DFT results

Q: What does r²SCAN give for Ta2Co (space group I4/mcm) (at 600 K)?
A: The percentage ratio of third-order to harmonic forces under classical thermal sampling is 16, the percent 4-phonon contribution to τ⁻¹ of heat-carrying phonons is 9 and the coherence contribution to lattice thermal conductivity in percent is 1.

Task: estimate the HSE06 + SOC result for n-type carriers in Zr₂TiPd₄As₄ (space group No. 6).
Answer: Seebeck coefficient S at T = 600 K and doping concentration 1e+18 cm⁻³ -4 μV K⁻¹, Seebeck coefficient S at T = 600 K and doping concentration 1e+19 cm⁻³ -4 μV K⁻¹, Seebeck coefficient S at T = 600 K and doping concentration 1e+20 cm⁻³ -6 μV K⁻¹ and Seebeck coefficient S at T = 600 K and doping concentration 1e+21 cm⁻³ -24 μV K⁻¹